Computed values

crystal & symmetry & case & method & remark & result \\
\hline
Cd₇MgSe₃Te₅ & Cm, no. 8 & - & PET-OMAD-S (machine-learned potential) & - & formation energy per atom -0.51 eV per atom \\
InGaPAs & P3m1 & +1.5% uniaxial strain along [0001] & PBEsol & - & energy relative to the unstrained structure 2.079 meV per atom; axial stress under uniaxial loading (tensile positive) 1.923 GPa \\
sinoite (Si₂N₂O) & - & (010) biaxial strain, ε = +3% & GW (G0W0 from PBE) & - & calculated direct gap Eg,dir 6.364 eV \\
Sb₄S₃SeTe₂ & - & 2D slab, uniaxial Δa/a0 = +1%, with a the shortest lattice vector & PBEsol & without LO-TO splitting & highest-frequency Γ mode without LO–TO splitting 251 1/cm \\